DFT results

r²SCAN gives BaTb2ZnO5 (Pnma) a square root of the per-axis mean-square displacement (MSD) of Ba at 0 K of 0.038 Å, a square root of the per-axis mean-square displacement (MSD) of Tb at 0 K of 0.029 Å, a square root of the per-axis mean-square displacement (MSD) of Zn at 0 K of 0.039 Å and a square root of the per-axis mean-square displacement (MSD) of O at 0 K of 0.058 Å.